Simulation summary

aqueous [NiCl2(H2O)4]⁺, octahedral, doublet / B3LYP-D4/C-PCM with no outer waters (remark: spin-contaminated) / shortest bond length from Ni to Cl: 2.397 Å / longest bond length from Ni to Cl: 2.404 Å / shortest bond length from Ni to water: 2.068 Å / longest bond length from Ni to water: 2.087 Å